transition-state theory on rev-vdW-DF2//r2SCAN+rVV10 run on amorphous SiO2 with 4.1 OH per nm², hexamethyldisilazane adsorbed, 1.45 nm² cell (remark: not checked against measurements; one patch of a glass that a learned potential made; the reference surface relaxed to a lower form; the slab has a lower form) finished: Arrhenius activation energy of molecular desorption (250 °C) = 1.01 eV, log10 of the rate constant of molecular desorption in s⁻¹ (150 °C) = 6.8, log10 of the rate constant of molecular desorption in s⁻¹ (250 °C) = 9.1, log10 of the rate constant of molecular desorption in s⁻¹ (350 °C) = 10.7, log10 of the rate constant of molecular desorption in s⁻¹ (450 °C) = 11.8